DFT results

## Ge(001)/Pt interface
r2SCAN with HSE06 band edges results
electron barrier: 0.60 eV
hole barrier: 0.06 eV
measured: Pt on Ge: Schottky barrier for electrons 0.58 eV (n-type, I-V)

## AlGaN2(10-10)/Ta5B6 interface
r2SCAN with HSE06 band edges results
remark: this method failed its lab check
electron barrier: 1.74 eV
hole barrier: 2.44 eV